α-alumina, point defect Cu$_{Al}$, N↑ − N↓ equivalent to 2 μB at q = 0 and 1 μB at q = -1
functional: r2SCAN + one-dimensional multiphonon theory with HSE06 coupling
remark: other routes probably dominate; such values missed their lab check badly, and real capture can be far faster
hole capture cross-section σ$_{p}$ at room temperature via direct multiphonon emission, defect charge q = -1 before capture: 3.7e-20 cm²

Sc-W co-doped m-ZrO$_{2}$ (P21/c), 6.25 cat% Sc and 3.12 cat% W, 0 GPa, Zr$_{29}$Sc$_{2}$WO$_{64}$ quasirandom supercell, single configuration
functional: r2SCAN+rVV10
CN_eff(O): 3.4
mean bond length around O: 2.132 angstrom

zinc oxide, potassium substitutional on zinc, charge 0, spin 1/2, about Cs symmetry, nucleus: Zn with 4 O at 1.94 to 2.07 Å, 2.07 Å from the atom with the most spin
functional: HSE
remark: the isotropic part lacks core polarization
⁶⁷Zn Fermi contact parameter a: -12.1 MHz
axial hyperfine parameter b(⁶⁷Zn) (where A∥ = a + 2b): 1.59 MHz

product-side complex on the gas-phase ligand-exchange pathway from RuF5 + BCl3 to RuClF4 + BCl2F, quartet
functional: ωB97X-D3(BJ)
B-F bond distance (bond that forms during the reaction): 1.37 angstrom
MBO of the B–F bond that forms in the reaction: 0.95

a-InGaZnO (In:Ga:Zn = 1:3:2), metal atom (of those within 4 Å) whose 1s level changes most at interstitial H (charge +1)
functional: HSE06 on r2SCAN geometries
remark: such values missed their lab check, which had only other elements; a learned potential made the glass; some sites include a lasting rearrangement of the glass
average absolute ¹¹⁵In quadrupole coupling constant C_Q over 5 sites occupied by In: 230 MHz
magnitude of the ¹¹⁵In NQCC C_Q, lowest of 5 In-occupied sites: 118 MHz
maximum magnitude of the ¹¹⁵In quadrupolar coupling constant C_Q over 5 In sites: 304 MHz
SD (1σ) of abs(C_Q) for ¹¹⁵In over 5 In sites: 80 MHz

InGaZnO$_{4}$ (amorphous, low density, 5.24 g/cm³), O atom (of those within 4 Å) whose 1s level changes most at an O vacancy (charge 0)
functional: LAK with a full core hole on r2SCAN geometries
remark: such values missed their lab check; a learned potential made the glass; some sites aren't minima in HSE06; some sites include a lasting rearrangement of the glass
O K-edge absorption onset averaged over the 5 sites bonded to 1 In and 2 Ga (0.25 Mb threshold, 1 eV broadening, calibrated to the measured ZnO peak): 531.85 eV
mean O K-edge NEXAFS onset of the 8 sites having 1 In, 1 Ga and 1 Zn as bonded neighbours (threshold of 0.25 Mb, spectra broadened by 1 eV and calibrated to the experimental peak of ZnO): 531.40 eV
O K-edge NEXAFS centroid position (528 to 548 eV, broadened by 1 eV, energy axis calibrated on the experimental ZnO peak, mean of 33 absorbing sites): 538.50 eV
centre of gravity of the oxygen K-edge X-ray absorption from 528 to 548 eV, with 1 eV broadening and the energy scale set by the measured ZnO peak, smallest of 33 site values: 538.03 eV
max E$_{centroid}$ across 33 sites for O K-edge XAS (528–548 eV, 1 eV broadening, calibrated on the measured ZnO peak): 538.87 eV
O K-edge NEXAFS centroid variability between sites (1 SD, n = 33): 0.24 eV

SiO$_{2}$(101) (α-cristobalite, 4.9 single silanols/nm²), band of the Hf-O stretch of OH bonded to Hf (mixed with the bend of OH bonded to Hf; the 3rd highest in wavenumber of 3 such; 2 modes per cell) at the reacting site before the step Hf-O-H* + SiCl4 → Hf-O-SiCl3* + HCl (earlier: HfCl4 binds at O-H and loses Cl as HCl, then H2O replaces the grafted group's Cl with OH, releasing HCl (three times)), simulation cell of 1.6 nm²
functional: r2SCAN+rVV10
remark: such values missed their lab check in r2SCAN+rVV10
intensity-weighted average harmonic wavenumber: 546 1/cm
harmonic frequency with H replaced by D: 496 1/cm

clean AlN(10$\bar{1}$0) surface, surface N atom (bonded to 3 Al, and to Al of the adsorbate; level with the adsorbate-free surface's top heavy atom; one of 2 alike) beside reacted AlEt3 (split into C4H10Al (on Al and N) and C2H5 (on Al)), at a coverage of 1.08/nm²
functional: HSE06 ΔSCF on r2SCAN+rVV10 geometries
remark: its lab check passed, but had no case like this; other products may be lower
N 1s binding energy (referenced to the vacuum level of the adsorbate-free surface, calibrated to one measured line): 401.06 eV
N 1s core-level shift with respect to the substrate line: -0.06 eV

a-InGaZnO (In:Ga:Zn = 3:2:1), O atom (bonded to 2 In and 1 Ga at 1.85 to 2.24 Å), melt-quench model no. 4, without defects
functional: LAK on r2SCAN geometries
remark: such values missed their lab check; a learned potential made the glass
¹⁷O C_Q: 4.65 MHz

3C-gallium phosphide, point defect Cu$_{Ga}$, N↑ − N↓ equivalent to 1 μB at q = -1 and 0 μB at q = -2
functional: HISS + one-dimensional multiphonon theory with HSE06 coupling
remark: from an extrapolated curve; other routes probably dominate; such values missed their lab check badly, and real capture can be far faster
hole capture cross-section σ$_{p}$ at room temperature via direct multiphonon emission, defect charge q = -2 before capture: 1.9e-23 cm²

gas-phase conversion of Ti(CH$_{3}$)Cl$_{3}$ to Ti(HCOO)Cl$_{3}$ via protonolysis by HCOOH with release of CH$_{4}$
functional: transition-state theory with Eckart tunneling on ωB97M-V//ωB97X-D3(BJ)
remark: this method missed its lab check on rates
log10 P$_{rxn}$ (per collision, T = 100 °C, high-pressure limit): -10.6
log10 P$_{rxn}$ (per collision, T = 200 °C, high-pressure limit): -9.7
log10 P$_{rxn}$ (per collision, T = 300 °C, high-pressure limit): -9.1
log10 P$_{rxn}$ (per collision, T = 400 °C, high-pressure limit): -8.6

cation-terminated In$_{0.5}$Ga$_{0.5}$As(001)/Al$_{2}$O$_{3}$ heterostructure, In atom (bonded to 1 O at 2.37 Å, 2 As at 2.77 to 2.79 Å and 1 Al at 2.79 Å; 1.4 Å from the defect's centre; 0.1 Å into the amorphous Al2O3 from the interface) at an O vacancy (charge 0; 0.8 Å into the amorphous Al2O3 from the interface) in a stack
functional: HSE
remark: one small model of the interface; the alloy is an ordered stand-in; atoms move off their sites
indium partial atomic charge (IAO scheme, ground state): 0.35 e

hydroxylated m-HfO$_{2}$($\bar{1}$11) with 2.3 terminal and 2.3 bridging OH groups per nm², band of the Si-H stretch of SiH bonded to Hf and two O (one mode per cell) at the reacting site after the step O-H* + SiH3(NSi2H6) → O-SiH3* + disilazane, simulation cell of 1.3 nm²
functional: GGA-PBEsol
remark: the product may have lower forms
mean bond distance of the stretching bonds: 1.497 angstrom

RuAl(110)/FE-Hf$_{0.5}$Zr$_{0.5}$O$_{2}$(001) (Pca2_1)/RuAl(110) junction at zero bias (short circuit), 8 cation planes thick, ordered alloy, CsCl-type RuAl strained to fit the film, abrupt single-domain model, polarization counted from cubic fluorite, with 1 O removed for each outermost cation at its top interface, polarized away from the top interface, at the interface that the polarization points away from
functional: r2SCAN+rVV10
remark: not checked against measurements
number of contacts from film Hf to electrode Ru, normalized by interface area: 7.6 per nm²
shortest Hf(film)–Ru(electrode) distance: 2.64 angstrom
average Hf–Ru contact length (Hf in the film, Ru in the electrode): 3.01 angstrom
number of contacts from film Zr to electrode Ru, normalized by interface area: 7.6 per nm²
shortest Zr(film)–Ru(electrode) distance: 2.69 angstrom
average Zr–Ru contact length (Zr in the film, Ru in the electrode): 3.05 angstrom

C$_{2}$H$_{5}$(ads) on Rh(111) precovered with cyclopentadienyl (Cp) groups at 1.9 per nm², A = 1.57 nm²
functional: optB88-vdW//rev-vdW-DF2
remark: the same calculation in rev-vdW-DF2 missed its lab check on clean surfaces
formation energy ΔE$_{f}$ with respect to gaseous CH$_{4}$ and H$_{2}$: 0.90 eV

monoclinic zirconia in P2$_{1}$/c, point defect Tc$_{Zr}$, charge -1, spin 1, about C1 symmetry, nucleus: Tc with 6 O at 2.00 to 2.22 Å, part of the defect and with the most spin
functional: r2SCAN on HSE06 geometries
Voronoi spin population of the atom: 1.682 electrons